compound; space group; theory; G-modulus [GPa]; E [GPa]; observed
AgK4AsSe; R3m; r2SCAN+rVV10; 8; 22; -
dry ice (carbon dioxide); -; r2SCAN meta-GGA; 4; 11; Young's modulus = 13.12 GPa (solid, 80 K)
Na3Dy4Cu24PtO32; Cm; r2SCAN+U; 45; 124; -
OsSc2ThBaGeN; P4/nmm; r2SCAN meta-GGA; 38; 93; -
CsGaPo2; C2/c; r2SCAN meta-GGA; 6; 17; -
CoCa2NaN3; Cmcm; r2SCAN meta-GGA; 38; 98; -
Zn3Ir2Ba; P6/mmm; r2SCAN meta-GGA; 40.3; 107; -
platinum pernitride; Pa-3; r2SCAN+rVV10; 208; 516; -